Computed values

We ran r2SCAN+rVV10 on amorphous 93SiO2-7CaO (mol%) (remark: a learned potential made the glass) and found that its mass per unit volume is 2.347 g/cc, its modulus of elasticity is 70.829 GPa, its ⟨CN_cation⟩ is 4.074, its average nearest-neighbor bond length is 1.686 Å and its ΔE_f is -2.997 eV atom⁻¹. We ran r2SCAN+rVV10 on amorphous Zr0.8Mg0.12Sr0.08O1.643N0.105 (remark: a learned potential made the glass) and found that its volumetric mass density is 5.28 g/cc. We ran r2SCAN+rVV10 on amorphous As35Sb12Te53 (remark: a learned potential made the glass) and found that its volumetric mass density is 5.49 g/cc. When amorphous 39.9Al2O3–51.7ZnO–8.4SiO2 (mol%) is calculated with r2SCAN+rVV10 (remark: a learned potential made the glass), the volumetric mass density is 3.85 g/cc. We ran r2SCAN+rVV10 on amorphous Ge13Se62Te25 (remark: a learned potential made the glass) and found that its volumetric mass density is 4.69 g/cc. When amorphous 55Ta2O5–15.3Nb2O5–9.9Bi2O3–19.8GeO2 (mol%) is calculated with r2SCAN+rVV10 (remark: a learned potential made the glass), the mass per unit volume is 6.692 g/cc, the modulus of elasticity is 85.717 GPa, the ⟨CN_cation⟩ is 5.461, the average nearest-neighbor bond length is 1.983 Å and the ΔE_f is -2.735 eV atom⁻¹. We ran r2SCAN+rVV10 on amorphous Si31Ge12Te57 (remark: a learned potential made the glass) and found that its mass per unit volume is 4.463 g/cc, its modulus of elasticity is 21.409 GPa, its average number of nearest neighbors per atom is 2.843, its average nearest-neighbor bond length is 2.547 Å and its ΔE_f is 0.038 eV atom⁻¹. We ran r2SCAN+rVV10 on amorphous Ge50Te35Se15 (remark: a learned potential made the glass) and found that its mass per unit volume is 5.323 g/cc, its modulus of elasticity is 30.021 GPa, its average number of nearest neighbors per atom is 2.993, its average nearest-neighbor bond length is 2.643 Å and its ΔE_f is 0.016 eV atom⁻¹. When amorphous 62.5Al2O3–16.7HfO2–16.7ZrO2–4.2La2O3 (mol%) is calculated with r2SCAN+rVV10 (remark: a learned potential made the glass), the volumetric mass density is 4.41 g/cc. We ran r2SCAN+rVV10 on amorphous Sb28Ge10Se52S10 (remark: a learned potential made the glass) and found that its volumetric mass density is 4.69 g/cc. We ran r2SCAN+rVV10 on amorphous 71.8HfO2–14.7Al2O3–10.6ZrO2–2.9Sc2O3 (mol%) (remark: a learned potential made the glass) and found that its mass per unit volume is 7.705 g/cc, its modulus of elasticity is 147.783 GPa, its ⟨CN_cation⟩ is 6.043, its average nearest-neighbor bond length is 2.056 Å and its ΔE_f is -3.607 eV atom⁻¹. When amorphous Ge22Sb18Te45Se15 is calculated with r2SCAN+rVV10 (remark: a learned potential made the glass), the mass per unit volume is 5.416 g/cc, the modulus of elasticity is 21.006 GPa, the average number of nearest neighbors per atom is 2.710, the average nearest-neighbor bond length is 2.707 Å and the ΔE_f is -0.029 eV atom⁻¹. We ran r2SCAN+rVV10 on amorphous 29.1Ta2O5–39.7TiO2–27.8SiO2–3.3La2O3 (mol%) (remark: a learned potential made the glass) and found that its volumetric mass density is 5.58 g/cc. We ran r2SCAN+rVV10 on amorphous 39.9In2O3–35HfO2–25.2ZnO (mol%) (remark: a learned potential made the glass) and found that its volumetric mass density is 7.38 g/cc. When amorphous Si0.75Al0.25O0.371N1.003 is calculated with r2SCAN+rVV10 (remark: a learned potential made the glass), the volumetric mass density is 2.94 g/cc. When amorphous Si0.78Sc0.22O1.646N0.163 is calculated with a learned potential, the density (d) is 2.572 g/cc, the total atomic number density is 72.031 atoms/nm³ and the ⟨CN_cation⟩ is 4.302.